First-principles data

CCSD(T)//ωB97X-D3(BJ) predicts that polar dissociation of P₂H₄(g) to PH₂⁺ + PH₂⁻ by electron collision (parent molecule: diphosphane) (remark: not checked against measurements) has a reaction threshold energy from thermochemistry at 0 K of 10.94 eV.

HSE06-D3(BJ) on r²SCAN+rVV10 geometries predicts that a parallel bilayer of WSi2N4 on MoSi2N4 midway between AbBcBbA BcCaCcB and AbBcBbA CaAbAaC stacking (sites labeled bottom to top, uppercase for anions and lowercase for cations, strained to the same lattice parameter) (remark: not checked against measurements; sensitive to the layer spacing, which this method didn't relax) has an energy relative to AbBcBbA BcCaCcB stacking of 17.47 meV per unit cell.

r²SCAN+rVV10//rev-vdW-DF2 gives the elementary step CH₃OH* + * → CH₂OH* + H* on CoSi₂(111) with Si termination (remark: the same calculation in rev-vdW-DF2 missed its lab check) an activation energy from the adsorbed reactant of 1.24 eV and an apparent activation energy relative to the gas-phase reactant of 0.54 eV.

transition-state theory on optB88-vdW//r²SCAN+rVV10 gives the reaction O-H* + Si3H8 → O-SiH(SiH3)2* + H2 on amorphous Al₂O₃ surface with an OH density of 7.2 nm⁻² (1.11 nm² slab cell, gas phase at 10 Pa) (remark: r2SCAN+rVV10 missed its lab check on sticking probabilities; a higher saddle may lie on the way; includes a surface proton's move; one patch of a glass that a learned potential made; other bonds change too; the slab has a lower form) an Arrhenius activation energy at 250 °C, relative to the adsorbed state of 0.94 eV and a log10 of the first-order rate constant for reaction of the adsorbed species, in s⁻¹, at 250 °C of 2.3.